First-principles data

compound, space group, functional, refractive index at long wavelengths, electronic permittivity, refractive index at 589 nm, birefringence at long wavelengths, birefringence at 589 nm, Abbe number
C18H16O4, P-1, r2SCAN+rVV10 shifted to the HSE06 gap, 1.77, 3.13, 1.83, 0.326, 0.376, 17